Computed values

Within optB88-vdW, monoclinic ordered Ga0.5In1.5NSb (space group Pm) is found to have a calculated band gap of 0.0 eV.